Simulation summary

Crystal & Symmetry & Case & Method & Remark & Result \\
\hline
ferroelectric orthorhombic HfO₂ & - & free carriers (electrons) & PBEsol on HSE06 bands with spin–orbit coupling & - & drift mobility at 300 K (a) 7.2 cm²/(V s); drift mobility at 300 K (b) 7.0 cm²/(V s); drift mobility at 300 K (c) 12 cm²/(V s) \\
chalcopyrite-type ZnGeP₂ & - & p-type carriers & PBEsol on HSE06 bands with spin–orbit coupling & The power factor isn't converged with the carriers' mesh of wavevectors & drift mobility at 300 K 500 cm²/(V s); weighted mobility at 300 K 170 cm²/(V s); diffusion coefficient at 300 K 13 cm²/s; momentum relaxation time at 300 K 130 fs; acoustic branches share of resistance to nearest 5 percent 15; conductivity mass at 300 K 0.45 m_e \\
1T-HfSe2 & P-3m1 & electrons & PBEsol on HSE06 bands with spin–orbit coupling & The power factor isn't converged with the carriers' mesh of wavevectors & drift mobility at 300 K (a) 55 cm²/(V s); drift mobility at 300 K (c) 19 cm²/(V s) \\
zircon ScVO₄ & - & p-type carriers & PBEsol on HSE06 bands & - & drift mobility at 300 K 4.3 cm²/(V s); weighted mobility at 300 K 36 cm²/(V s); diffusion coefficient at 300 K 0.11 cm²/s; momentum relaxation time at 300 K 8.3 fs; acoustic branches share of resistance to nearest 5 percent 0.00; conductivity mass at 300 K 3.4 m_e \\